Computed values

DFT (r2SCAN) predicts that interstitial O in amorphous InGaZnO4 (cooled at 3 K/ps) (charge -1, with O bonded to Zn at 1.98 Å, Ga at 1.98 Å, Zn at 2.01 Å) (remark: a learned potential made the glass) has a Bader charge of that O of -0.99 e.
DFT (r2SCAN) predicts that interstitial oxygen in amorphous indium gallium zinc oxide (In:Ga:Zn = 1:1:4) (charge -1, with O bonded to Zn at 1.98 Å, Zn at 2.04 Å, Zn at 2.15 Å, Zn at 2.17 Å) (remark: a learned potential made the glass) has a Bader charge of that O of -1.09 e.
DFT (r2SCAN) gives O interstitial in amorphous In-Ga-O (In:Ga = 2:1) (defect with q = -1, O coordination: 2 × Ga (1.93, 1.97 Å) + 1 × In (2.26 Å)) (remark: a learned potential made the glass) a Bader charge of that O of -1.02 e.
DFT (r2SCAN) predicts that interstitial O in amorphous In-Ga-Zn oxide (In:Ga:Zn = 3:1:1) (charge -1, with O bonded to Ga at 1.96 Å, Zn at 2.01 Å, In at 2.34 Å, In at 2.36 Å) (remark: a learned potential made the glass) has a Bader charge of that O of -1.01 e.
DFT (r2SCAN) gives interstitial oxygen in amorphous indium gallium zinc oxide (In:Ga:Zn = 5:1:3) (charge -1, with O bonded to Ga at 2.06 Å, Zn at 2.10 Å, In at 2.18 Å) (remark: a learned potential made the glass) a Bader charge of that O of -0.97 e.
DFT (r2SCAN) predicts that interstitial oxygen in amorphous indium gallium zinc oxide (In:Ga:Zn = 1:4:1) (charge -1, with O bonded to Ga at 1.87 Å, In at 2.07 Å) (remark: a learned potential made the glass) has a Bader charge of that O of -0.89 e.
DFT (r2SCAN) predicts that interstitial oxygen in amorphous indium gallium zinc oxide (In:Ga:Zn = 2:1:3) (charge -1, with O bonded to In at 2.10 Å, In at 2.13 Å) (remark: a learned potential made the glass) has a Bader charge of that O of -0.84 e.
DFT (r2SCAN) gives interstitial O in amorphous In-Ga-Zn oxide (In:Ga:Zn = 1:3:2) (charge -1, with O bonded to Ga at 1.88 Å, In at 2.11 Å, In at 2.18 Å) (remark: a learned potential made the glass) a Bader charge of that O of -1.07 e.
DFT (r2SCAN) predicts that O interstitial in amorphous In-Zn-O (In:Zn = 1:2) (-1 charge state, O coordinated to one Zn at 1.87 Å and two In at 2.11 and 2.27 Å) (remark: a learned potential made the glass; a lower form of another sort isn't counted) has a Bader charge of that O of -1.03 e.